Simulation summary

formula, symmetry, case, theory, result
lithium nitrate, "R-3c, no. 167", -, PBE, volume per atom 10 Å^3/atom
Zn2SSe, "F-43m, no. 216", -, PBE, E_form -0.7 eV per atom
Mn5FeGa2O12, "Cm, no. 8", -, PBE+U, maximum spin magnetic moment on a single atom 3.950 Bohr magnetons
Cd2AsCl, "R3m, no. 160", +1.2% biaxial strain parallel to (0001), PBEsol, out-of-plane strain normal to (0001) -1.150 %
YSc2AlN4, Cm, +0.75% biaxial strain in the (100) plane, LDA, calculated minimum vertical band gap 1.208 eV
NiBN2, "P-6m2, no. 187", -, rev-vdW-DF2, crystallographic density D_x 3.594 g cm⁻³; nearest-neighbor distance averaged over all atoms 1.639 Å; a-axis lattice constant 2.838 Å; average nearest-neighbor distance at the 3-coordinate Ni site 1.639 Å
thulium vanadate, "I4_1/amd, no. 141", under uniaxial strain of -1% in the [110] direction, PBE, mean transverse normal strain 0.392 %
SbTaCl8, Cmmm, at 2 GPa, HSE06@PBE, calculated E_g 1.9 eV
WSSe, "P-3m1, no. 164", -, LDA, bulk modulus K 68 GPa
KLaRu2O6, "Amm2, no. 38", -, MACE-MPA-0 (machine-learned potential), volume per atom 13 Å^3/atom
Mg2ZnO3, "P-3m1, no. 164", "uniaxially strained by +2% along [0001], zero transverse strain", PET-OMAD-S (machine-learned potential), "E_strained − E_unstrained 3.867 meV/atom; uniaxial stress (+ tensile, − compressive) 6.388 GPa"
TiIr2PtSi4, Pm, -2% uniaxial strain along [010], PBEsol, volume per atom 15 Å^3/atom
rhodium aluminide, "P3m1, no. 156", -, PBE, bulk modulus K 144 GPa
SiGe, "Pmm2, no. 25", -1.5% biaxial strain parallel to (001), LDA, a-axis lattice constant 3.847 Å; b-axis lattice constant 11.53 Å; c 5.561 Å; crystallographic density D_x 4.067 g cm⁻³; nearest-neighbor distance averaged over all atoms 2.355 Å; shortest bond length from Ge to its first coordination sphere 2.368 Å
WMoSe2Te2, P3m1, -, PBE+D3(BJ), lowest zone-center optical phonon frequency (negative if imaginary) 28.98 1/cm
AlInGa2O6, "P-3m1, no. 164", -1% biaxial strain parallel to (0001), PBEsol+D3, electron effective mass 0.24 mₑ